Simulation summary

| compound | system | functional | remark | change from the bulk in the spacing between cation layers 1 and 2 (counted from the surface, mean of both faces) [%] |
|---|---|---|---|---|
| a free-standing (110) film of 2 cation layers cut from tetragonal (P42/nmc) Hf0.5Zr0.5O2 | indexed on a 3.6 × 3.6 × 5.2 Å cell, Hf and Zr in alternate planes, with 2 H2O taken up on each face per 26 Å² cell | r2SCAN+rVV10 | not checked against measurements | 0.8 |